Simulation summary

Si(111) surface with every top-layer Si atom singly H-terminated, reaction Si-H* + Hf(NEtMe)4 → Si-Hf(NEtMe)3* + HNEtMe (ligand exchange on a hydrogen-ended surface), cell cross-section 1.15 nm² parallel to the surface; r2SCAN+rVV10 (remark: not checked against measurements; crowded by its periodic images); surface reaction barrier from the adsorbed reactant, E_act 0.64 eV; E_TS − E(separated reactants) -0.05 eV; reverse barrier from the adsorbed products 0.22 eV